ZrMoN2 [P3m1] was studied in LDA, where its density of states within about 0.4 eV of the Fermi level equals 0.398 states/eV per atom.
Within PBE+D3(BJ), PdNiTe4 [P2/m, monoclinic] (applied [010]–[100] shear of +2.25%) is found to have a density of states within about 0.2 eV of the Fermi level of 0.483 states/eV per atom, an energy relative to the unstrained cell of 1.325 meV/atom and a shear stress of 0.811 GPa.
Within PET-OMAD-S (machine-learned potential), monoclinic LiYO2 [P21/c, monoclinic] (uniaxial ε_[010] = -3.6%, ε_⊥ = 0) is found to have an energy relative to the unstrained cell of 10.41 meV/atom and a uniaxial stress, positive in tension of -7.319 GPa.
Cd2HgSSe2 [I-4m2, tetragonal] was studied in GGA-PBE, where its bulk modulus equals 47 GPa.
SbFeO3 [R3m, rhombohedral] was studied in revTPSS, where its formation energy equals -1.25 eV per atom.
Within GGA-PBEsol, HfSiC2 [P63mc, hexagonal] (P3m1 configuration, 50% heteroatomic pairs) is found to have a volume of 12.9 Å³ per atom.
Within PBE+D3(BJ), Mo2SSe3 [P3m1] (+1.5% shear strain between [1-100] and [11-20]) (remark: doubtful) is found to have an electron effective mass of 0.55 electron masses.
PtZnSeTe [P4/mmm, tetragonal] (uniaxial ε_[110] = +2.4%, ε_⊥ = 0) was studied in GGA-PBEsol (remark: doubtful), where its energy relative to the unstrained cell equals 7.010 meV/atom.
Within GFN1-xTB (tight binding), ordered Ga0.5Al0.5Sb0.25P0.25As0.5 [Aem2, orthorhombic] (biaxial ε_∥ = -3%, (010) plane) is found to have an energy relative to the unstrained cell of 15.29 meV/atom and a mean in-plane stress, positive in tension of -3.501 GPa.
Within PBE+D3(BJ), ordered W0.5Mo0.5SSe [P-6m2, hexagonal] (biaxial ε_∥ = -0.5%, (0001) plane) (remark: doubtful) is found to have a mean electronic relative permittivity of 13.29.
Hg2Zn5S6Te [R3m, rhombohedral] (biaxial ε_∥ = -1%, (0001) plane) was studied in LDA, where its energy relative to the unstrained cell equals 1.566 meV/atom and its mean in-plane stress, positive in tension equals -1.177 GPa.
In6GaP5As2 [I4mm] (+2.4% biaxial strain in the (001) plane) was studied in PET-OMat-S (machine-learned potential), where its volume equals 22.6 Å³ per atom.
An atomically thin sheet of CrTaSe4 was studied in GGA-PBE, where its density of states within about 0.2 eV of the Fermi level equals 0.364 states/eV per atom, its spin polarisation near the Fermi level equals 9.23 % and its largest spin moment on one atom equals 2.394 μB.
Al3SbAs2 [P3m1, trigonal] was studied in GGA-PBE, where its density equals 3.800 g/cm³, its mean distance to the nearest neighbour equals 2.516 Å, its lattice constant a equals 4.170 Å, its lattice constant c equals 10.23 Å and its mean distance from the Sb site to its 4 nearest neighbours equals 2.631 Å.
HfVCd [I4mm] was studied in GGA-PBEsol, where its volume equals 18.0 Å³ per atom.
NbW6 [Fmmm] was studied in PET-OMat-S (machine-learned potential), where its shear modulus (Hill average) equals 121.2 GPa, its Young's modulus (Hill average) equals 317.0 GPa, its Poisson's ratio (Hill average) equals 0.308, its longitudinal speed of sound in a polycrystal equals 5.027 km/s, its transverse speed of sound in a polycrystal equals 2.649 km/s and its elastic Debye temperature equals 346.9 K.
MgCuO2 [P-6m2, hexagonal] was studied in GGA-PBEsol, where its magnetic moment equals 0.09 μB per atom.
gallium phosphide was studied in SevenNet-0 (machine-learned potential), where its shear modulus (Hill average) equals 27.47 GPa, its Young's modulus (Hill average) equals 73.02 GPa, its elastic constant C11 equals 100.2 GPa, its elastic constant C12 equals 56.59 GPa, its elastic constant C44 equals 32.07 GPa and its Poisson's ratio (Hill average) equals 0.329. Experiment gives it a shear modulus of 56.5 GPa, a Young's modulus of 140 GPa, a C11 of 140.5 GPa (cubic), a C12 of 62 GPa (cubic), a C44 of 70.3 GPa (cubic) and a Poisson's ratio of 0.31 (single crystal).
RuNi2Ga [Fm-3m, cubic] was studied in GGA-PBEsol, where its density of states within about 0.2 eV of the Fermi level equals 1.423 states/eV per atom, its mean Fermi velocity equals 1.512 10⁵ m/s, its spin polarisation near the Fermi level equals -42.49 % and its largest spin moment on one atom equals 0.574 μB.
CoWP [Pnma, orthorhombic] (pressure: 12 GPa) was studied in LDA, where its calculated band gap equals 0.00 eV.
Al2MnAg [P4/mmm] was studied in GGA-PBE (remark: without LO-TO splitting), where its highest zone-center phonon equals 313 cm⁻¹.
Y3Sc4AlN8 [Pmmm] was studied in LDA (remark: doubtful: it includes the strain energy of another functional's geometry), where its formation energy equals -2.01 eV per atom.
TiPtSi2 [P21/m, monoclinic] (under biaxial strain of +2.25% in the (001) plane, other dimensions fixed) was studied in r²SCAN, where its density of states within about 0.2 eV of the Fermi level equals 0.339 states/eV per atom.
ordered HfSn0.5Ge0.5O4 [Immm, orthorhombic] (pressure: 2.5 GPa) was studied in MACE-MPA-0 (machine-learned potential), where its lowest optical phonon at the zone centre (negative if imaginary) equals 61.27 cm⁻¹.
Sc4InN5 [C2/m] (+2% uniaxial strain along [100]) was studied in PET-OMat-S (machine-learned potential), where its energy relative to the unstrained cell equals 4.887 meV/atom and its uniaxial stress, positive in tension equals 6.619 GPa.
AlLaFe2O6 [R3] was studied in PET-OMat-S (machine-learned potential), where its volume equals 11.5 Å³ per atom.
Within Stillinger-Weber (force field), Zn2SSe [R3m] (-0.8% uniaxial strain along [0001]) is found to have an energy relative to the unstrained cell of 0.480 meV/atom and a uniaxial stress, positive in tension of -0.892 GPa.
TiW6 [Fmmm, orthorhombic] (biaxial ε_∥ = +1.2%, (001) plane) was studied in PET-OMAD-S (machine-learned potential), where its energy relative to the unstrained cell equals 5.520 meV/atom and its mean in-plane stress, positive in tension equals 4.618 GPa.
ordered SnSe1.5S0.5 [Cm, monoclinic] was studied in PBE+D3(BJ) (remark: doubtful), where its hole mass (harmonic mean over directions) equals 0.614 m_e.
Within HSE, rutile tin dioxide [P42/mnm, tetragonal] is found to have a calculated band gap of 2.37 eV. Experimentally, SnO2 (P42/mnm) has a band gap of 3.6 eV (n-type).
Within GGA-PBE, LaBiAl2O6 [R32, rhombohedral] is found to have a density of 7.456 g/cm³, a mean distance to the nearest neighbour of 2.027 Å, a lattice constant a of 5.408 Å, a lattice constant c of 13.13 Å and a mean distance from the Bi site to its 3 nearest neighbours of 2.419 Å.
InGaAl2N4 [I-4] (-2.4% uniaxial strain along [100]) was studied in r2SCAN+D3(BJ)-ATM, where its volume equals 11.6 Å³ per atom.